Simulation summary

Crystal  Space group  Method  Result
hexagonal MgSc<sub>2</sub>SiO<sub>6</sub>  P-6m2  SevenNet-0 (machine-learned potential)  polycrystalline shear modulus in the Voigt-Reuss-Hill approximation 38.73 GPa; polycrystalline Young's modulus (Hill) 107.5 GPa; c<sub>11</sub> 211.9 GPa; c<sub>12</sub> 190.1 GPa; c<sub>13</sub> 116.5 GPa; c<sub>33</sub> 188.6 GPa
monoclinic ZrSeS<sub>4</sub>  P2/m  r2SCAN+D3(BJ)  polycrystalline shear modulus in the Voigt-Reuss-Hill approximation 24.32 GPa; polycrystalline Young's modulus (Hill) 59.78 GPa; Poisson's ratio (Voigt–Reuss–Hill average) 0.229